| formula | system | method | mean bond length from Cu to the ligand's amide N [Å] | mean copper–oxygen distance for inner-sphere water ligands [Å] | no. of H-bonds donated to outer H₂O | number of hydrogen bonds accepted from outer-sphere water molecules |
|---|---|---|---|---|---|---|
| [Cu(C4H4NO2)(H2O)] in aqueous solution | linear, singlet, ligand bound by 1 amide N; ligand, in any protonation state: succinimidate | B3LYP-D4/C-PCM with 12 explicit outer waters | 1.884 | 1.909 | 2 | 4 |